DFT results

We ran GGA-PBEsol on Se replacing Te in Ca3NTe in R-3m, rhombohedral (sublattice concentration 1/7) and found that its substitutional energy is -0.09 eV.
We ran MACE-MPA-0 (machine-learned potential) on Ni replacing Nb in IrNb in P4/mmm, tetragonal (sublattice concentration 1/16) and found that its substitutional energy is 0.36 eV.
We ran r²SCAN on F replacing O in Ba2NaO6I in I4/mmm, tetragonal (sublattice concentration 1/18) and found that its substitutional energy is -0.53 eV.
We ran r²SCAN on Hg replacing Li in CrLiRbO4 in P63, hexagonal (sublattice concentration 1/6) and found that its substitutional energy is 4.70 eV.
We ran HSE on W replacing Zr in AlB2-type ZrB2 (sublattice concentration 1/8) and found that its substitutional energy is 2.95 eV.
We ran HSE on Fe replacing Mn (site 2 of 4) in Mn8WNb3 in P3m1, trigonal (sublattice concentration 1/24) (remark: doubtful: the cell isn't fully relaxed) and found that its substitutional energy is -30.17 eV.
We ran r²SCAN on Bi replacing Se (site 4 of 5) in ZnHg3CdSe5 in Imm2, orthorhombic (sublattice concentration 1/15) and found that its substitutional energy is 2.20 eV.
When Cd replacing Ru in marcasite-type RuN2 (sublattice concentration 1/8) is calculated with HSE, the substitutional energy is 1.66 eV.